Calculated properties

| compound | space group | method | lowest zone-centre optic mode frequency (negative when imaginary) [1/cm] |
|---|---|---|---|
| ThCr2Si2-type BaPd2As2 | I4/mmm | GGA-PBEsol | -32.76 |
| In₅P₂As₂Sb | C2 | GFN1-xTB (tight binding) | 31.76 |